Simulation summary

Compound	Space group	System	Theory	Remark	WF [eV]
Ti5InBi2	I4/mcm	(101) surface, 12.0 Å film	DFT-r2SCAN	-	4.0
RhPt2Ge4	C2/m	(010) surface, 5.0 Å film	WC	-	4.6
AlGa2Ru3	-	(010) slab, ≈13-Å-thick layer, film plane {110} in the underlying cubic frame, outermost Ga exchanged for In	DFT-PBEsol	-	4.5
SSe3SnV	Pm, #6	two-dimensional (2D) nanosheet, number of layers: 2	r2SCAN+D3(BJ)	doubtful	5.8
Au2U(10-10) surface	P6/mmm, #191	thickness t = 4.1 Å	PBEsol+SOC	not the ground state	4.9
BiCa2Pd2(1 0 0) surface	P4/mbm, #127	thickness t = 7.8 Å	DFT-HSE06	doubtful	2.8
Al2GaInN4(0 1 0) surface	C2/m, #12	thickness t = 6.0 Å	r2SCAN+D4	-	4.8
NbSbTi(1 0 0) surface	P4/nmm, #129	thickness t = 8.8 Å	DFT-HSE06	-	3.8
CuNiZr2(0 1 0) surface	P2_1/m, #11	thickness t = 8.3 Å	DFT-r2SCAN	-	3.9
CaCu2Ga4Y(0 1 0) surface	Amm2, #38	thickness t = 10.6 Å	DFT-PBEsol	-	3.9
La2PdAl6	-	(10-10) film, about 10 Å thick (on the ordered crystal's own axes), with Ga for the outermost Al	MS0	-	3.0
NiSn	P6/mmm	(10-11) surface, 11.4 Å film	DFT-HSE06	-	4.6